Simulation summary

Calculations on CaLaZn2As2 in P-3m1 with optB88-vdW (remark: doubtful: the average over energy may be far from the value at the Fermi level itself, and can even change the other way) yield a density of states within about 0.2 eV of the Fermi level of 0.558 states/eV per atom.
Calculations on strontium copper oxide (Sr$_{2}$CuO$_{3}$) in Immm (+1% axial strain in the [001] direction) with HISS yield a density of states within about 0.2 eV of the Fermi level of 0.084 states/eV per atom, an energy relative to the unstrained cell of 0.758 meV/atom and a uniaxial stress, positive in tension of 1.705 GPa.
Calculations on Sn2ZnN in P63/mmc (on the lattice of Ti2ZnN) with DFT-PBEsol yield a density of states within about 0.2 eV of the Fermi level of 0.319 states/eV per atom.
Calculations on Zr$_{3}$PtCu$_{2}$Al$_{3}$ intermetallic in P-62m with DFT-r2SCAN yield a density of states within about 0.2 eV of the Fermi level of 0.452 states/eV per atom.
Calculations on ordered Zr$_{0.5}$Ti$_{0.5}$Ni$_{3}$ in Cmmm with DFT-HSE06 yield a density of states within about 0.2 eV of the Fermi level of 0.355 states/eV per atom.
Calculations on RhCu intermetallic in I4$_{1}$/amd with DFT (LDA) yield a density of states within about 0.2 eV of the Fermi level of 1.353 states/eV per atom and a mean Fermi velocity of 2.234 10⁵ m/s.
Calculations on LuAu$_{2}$In$_{2}$ intermetallic in I4/mmm (with the lattice vectors of LaAu$_{2}$In$_{2}$) with HSE12 yield a density of states within about 0.2 eV of the Fermi level of 0.372 states/eV per atom.
Calculations on Sr$_{4}$MgAg intermetallic in P4/mmm with r²SCAN+SOC yield a density of states within about 0.2 eV of the Fermi level of 1.032 states/eV per atom.
With HISS, we obtain for PdInSn intermetallic in P6$_{3}$mc a density of states within about 0.2 eV of the Fermi level of 0.282 states/eV per atom.
Calculations on VWIrAu intermetallic in Pmmm with vdW-DF-cx yield a density of states within about 0.2 eV of the Fermi level of 0.698 states/eV per atom and a mean Fermi velocity of 3.870 10⁵ m/s.
With DFT-HSE06, we obtain for MgScRuCu intermetallic in F-43m a density of states within about 0.2 eV of the Fermi level of 0.231 states/eV per atom and a mean Fermi velocity of 5.786 10⁵ m/s.
Calculations on LaZnAuAg intermetallic in R3m with DFT (LDA) yield a density of states within about 0.2 eV of the Fermi level of 0.667 states/eV per atom and a mean Fermi velocity of 4.668 10⁵ m/s.
Calculations on WSn intermetallic in P6/mmm with WC yield a density of states within about 0.2 eV of the Fermi level of 0.573 states/eV per atom.
With DFT-PBEsol, we obtain for scandium titanium nitride (ScTiN) in P-6m2 (remark: doubtful: the average over energy may be far from the value at the Fermi level itself, and can even change the other way) a density of states within about 0.2 eV of the Fermi level of 0.488 states/eV per atom.
Calculations on MgAgCu$_{2}$ intermetallic in I4/mmm with SG4 yield a density of states within about 0.2 eV of the Fermi level of 0.296 states/eV per atom and a mean Fermi velocity of 11.47 10⁵ m/s.
With r²SCAN+SOC, we obtain for HfAu$_{2}$Cu intermetallic in P4/mmm (with the lattice vectors of TaAu$_{2}$Cu) a density of states within about 0.2 eV of the Fermi level of 0.503 states/eV per atom.
With WC, we obtain for HfZrSn intermetallic in I4mm (with the lattice vectors of HfNbSn) a density of states within about 0.2 eV of the Fermi level of 0.651 states/eV per atom and a mean Fermi velocity of 3.008 10⁵ m/s.
Calculations on Ga$_{4}$N$_{3}$As in P3m1 (+3% equibiaxial strain in (10-10), other strain components zero) with r²SCAN+D3(BJ)-ATM yield a density of states within about 0.2 eV of the Fermi level of 0.094 states/eV per atom and a mean in-plane stress, positive in tension of 8.661 GPa.
With DFT-HSE06, we obtain for BaAuSn intermetallic in P6$_{3}$/mmc (biaxially strained by +1.5% in the (11-20) plane) a density of states within about 0.2 eV of the Fermi level of 0.763 states/eV per atom, an energy relative to the unstrained cell of 1.522 meV/atom and a mean in-plane stress, positive in tension of 0.564 GPa.
With MS-PBEl, we obtain for GaAg$_{3}$ intermetallic in P-6m2 a density of states within about 0.2 eV of the Fermi level of 0.215 states/eV per atom.
With DFT-PBEsol, we obtain for ordered Sn$_{0.4}$Ge$_{0.2}$Si$_{0.4}$ in R-3m (biaxially strained by +0.8% in the (0001) plane) a density of states within about 0.2 eV of the Fermi level of 0.133 states/eV per atom, an energy relative to the unstrained cell of 1.306 meV/atom and a mean in-plane stress, positive in tension of 0.951 GPa.
Calculations on Co2Ni3Ag in P4/mmm (+0.75% biaxial strain in the (001) plane) with MGGAC yield a density of states within about 0.2 eV of the Fermi level of 0.878 states/eV per atom, a spin polarisation near the Fermi level of -68.79 % and a largest spin moment on one atom of 2.027 μB.
With LDA (VWN), we obtain for zincblende NiN a density of states within about 0.2 eV of the Fermi level of 0.895 states/eV per atom and a mean Fermi velocity of 4.881 10⁵ m/s.
Calculations on Y$_{2}$NiMg intermetallic in P4/mmm (with the lattice vectors of Y$_{2}$NiZn) with DFT-HSE06 yield a density of states within about 0.2 eV of the Fermi level of 0.453 states/eV per atom.
With optB86b-vdW, we obtain for Hf$_{3}$SSe$_{2}$Te$_{3}$ in P3m1 a density of states within about 0.2 eV of the Fermi level of 0.207 states/eV per atom.
With DFT-PBEsol, we obtain for niobium platinum germanide (NbPtGe) in P6$_{3}$mc (with the lattice vectors of ZrPtGe) a density of states within about 0.2 eV of the Fermi level of 1.077 states/eV per atom, a Drude plasma energy (mean over directions) of 2.769 eV, a Drude plasma energy (in the basal plane) of 2.133 eV, a Drude plasma energy (along c) of 3.729 eV, a resistivity times mean free path, ρλ (mean over directions) of 14.53 10⁻¹⁶ Ω m² and a resistivity times mean free path, ρλ (in the basal plane) of 21.08 10⁻¹⁶ Ω m².
Calculations on Ir$_{2}$CoNi intermetallic in C2/m (+1.5% axial strain in the [100] direction) with DFT-PBEsol yield a density of states within about 0.2 eV of the Fermi level of 1.365 states/eV per atom, a mean Fermi velocity of 3.258 10⁵ m/s, a spin polarisation near the Fermi level of -11.59 %, a largest spin moment on one atom of 1.565 μB, an energy relative to the unstrained cell of 3.778 meV/atom and a uniaxial stress, positive in tension of 6.348 GPa.
With r²SCAN-L, we obtain for HfNb3CN3 in Pm-3m a density of states within about 0.2 eV of the Fermi level of 0.492 states/eV per atom.
Calculations on AuInSn intermetallic in F-43m with DFT-r2SCAN yield a density of states within about 0.2 eV of the Fermi level of 0.317 states/eV per atom, a mean Fermi velocity of 11.32 10⁵ m/s, a Drude plasma energy (mean over directions) of 6.695 eV and a resistivity times mean free path, ρλ (mean over directions) of 13.03 10⁻¹⁶ Ω m².
Calculations on Zr$_{2}$TiPt intermetallic in P4/mmm (with the lattice vectors of Zr$_{2}$TiNi) with r²SCAN+rVV10 yield a density of states within about 0.2 eV of the Fermi level of 0.867 states/eV per atom and a mean Fermi velocity of 3.034 10⁵ m/s.
With DFT-HSE06, we obtain for C49 HfSi$_{2}$ in Cmcm (biaxially strained by +1.5% in the (010) plane) a density of states within about 0.2 eV of the Fermi level of 0.237 states/eV per atom, an energy relative to the unstrained cell of 6.785 meV/atom and a mean in-plane stress, positive in tension of 4.243 GPa.
Calculations on cesium fluoride (CsF$_{2}$) in I4/mmm (sheared by +3.6% between the [110] and [001] axes) with AM05 yield a density of states within about 0.2 eV of the Fermi level of 0.592 states/eV per atom and a mean Fermi velocity of 3.944 10⁵ m/s.